When AgIn5O8 in F-43m (at 600 K) is calculated with DFT-r2SCAN, the median free path (heat carriers) is 1.9 nm, the median speed (heat carriers) is 2.0 km/s and the median lifetime (heat carriers) is 1.2 ps. We ran r2SCAN+rVV10 on Pt2SnSe6 in C2/m (at 300 K) and found that its median free path (heat carriers) is 92 nm, its median speed (heat carriers) is 2.3 km/s and its median lifetime (heat carriers) is 35 ps. We ran r2SCAN+rVV10 on Ba6TeS4 in Cmcm (at 300 K) and found that its median free path (heat carriers) is 23 nm, its median speed (heat carriers) is 1.5 km/s and its median lifetime (heat carriers) is 17 ps. We ran r2SCAN+rVV10 on SnS in P-1 (at 300 K) and found that its median free path (heat carriers) is 9.6 nm, its median speed (heat carriers) is 1.7 km/s and its median lifetime (heat carriers) is 5.7 ps. We ran r2SCAN+U on BaCoNb2O8 in P-1 (at 300 K) and found that its median free path (heat carriers) is 5.1 nm, its median speed (heat carriers) is 2.2 km/s and its median lifetime (heat carriers) is 2.7 ps. We ran DFT-r2SCAN on AgRhGeS4 in Imma (at 600 K) and found that its median free path (heat carriers) is 33 nm, its median speed (heat carriers) is 2.5 km/s and its median lifetime (heat carriers) is 11 ps. When BaNi2Sn2O7 in I4/mmm (at 300 K) is calculated with r2SCAN+U, the median free path (heat carriers) is 16 nm, the median speed (heat carriers) is 2.9 km/s and the median lifetime (heat carriers) is 6.8 ps. We ran DFT-r2SCAN on Ba2SnS3F2 in Pnma (at 300 K) and found that its median free path (heat carriers) is 42 nm, its median speed (heat carriers) is 2.1 km/s and its median lifetime (heat carriers) is 16 ps. When BaSr2Mn2Si4O14 in C2 (at 300 K) is calculated with r2SCAN+U, the median free path (heat carriers) is 39 nm, the median speed (heat carriers) is 3.2 km/s and the median lifetime (heat carriers) is 10 ps. We ran DFT-r2SCAN on CuRhGeS4 in Imma (at 300 K) and found that its median free path (heat carriers) is 140 nm, its median speed (heat carriers) is 3.2 km/s and its median lifetime (heat carriers) is 38 ps. We ran r2SCAN+rVV10 on K2PtCl4 in P4/mmm (at 300 K) and found that its median free path (heat carriers) is 10 nm, its median speed (heat carriers) is 1.6 km/s and its median lifetime (heat carriers) is 6.6 ps. When Sr6InCr(BO3)6 in R-3 (at 300 K) is calculated with r2SCAN+U, the median free path (heat carriers) is 26 nm, the median speed (heat carriers) is 3.2 km/s and the median lifetime (heat carriers) is 7.3 ps. We ran DFT-r2SCAN on CuAl2O4 in Cm (at 300 K) and found that its median free path (heat carriers) is 24 nm, its median speed (heat carriers) is 3.8 km/s and its median lifetime (heat carriers) is 6.4 ps. We ran r2SCAN+U on Sr2Mn2O5 in Pbam (at 600 K) and found that its median free path (heat carriers) is 8.6 nm, its median speed (heat carriers) is 3.3 km/s and its median lifetime (heat carriers) is 2.4 ps. When BaVO3Cl in Pnma (at 600 K) is calculated with DFT-r2SCAN, the median free path (heat carriers) is 1.9 nm, the median speed (heat carriers) is 2.7 km/s and the median lifetime (heat carriers) is 0.71 ps. When CuAl2CrTi2S8 in Cm (at 600 K) is calculated with DFT-r2SCAN, the median free path (heat carriers) is 62 nm, the median speed (heat carriers) is 3.5 km/s and the median lifetime (heat carriers) is 15 ps. We ran r2SCAN+rVV10 on K3AsSe3 in P213 (at 300 K) and found that its median free path (heat carriers) is 8.6 nm, its median speed (heat carriers) is 1.5 km/s and its median lifetime (heat carriers) is 5.1 ps. When BaCa4Se5 in C2/m (at 300 K) is calculated with r2SCAN+rVV10, the median free path (heat carriers) is 29 nm, the median speed (heat carriers) is 2.2 km/s and the median lifetime (heat carriers) is 12 ps. When SbAsP2 in Cm (at 600 K) is calculated with r2SCAN+rVV10, the median free path (heat carriers) is 28 nm, the median speed (heat carriers) is 2.2 km/s and the median lifetime (heat carriers) is 11 ps. We ran DFT-r2SCAN on clinoenstatite-type MgGeO3 (at 600 K) and found that its median free path (heat carriers) is 28 nm, its median speed (heat carriers) is 3.9 km/s and its median lifetime (heat carriers) is 6.7 ps. When BaCo2Si2O7 in C2/c (at 600 K) is calculated with r2SCAN+U, the median free path (heat carriers) is 13 nm, the median speed (heat carriers) is 2.6 km/s and the median lifetime (heat carriers) is 4.2 ps. When Cs2HgO2 in I4/mmm (at 300 K) is calculated with r2SCAN+rVV10, the median free path (heat carriers) is 9.1 nm, the median speed (heat carriers) is 1.3 km/s and the median lifetime (heat carriers) is 7.0 ps. We ran DFT-r2SCAN on MgZn2F6 in P42/mnm (at 300 K) and found that its median free path (heat carriers) is 22 nm, its median speed (heat carriers) is 3.0 km/s and its median lifetime (heat carriers) is 5.9 ps. When Ag2GaSbS4 in Pmn21 (at 300 K) is calculated with DFT-r2SCAN, the median free path (heat carriers) is 31 nm, the median speed (heat carriers) is 1.6 km/s and the median lifetime (heat carriers) is 16 ps.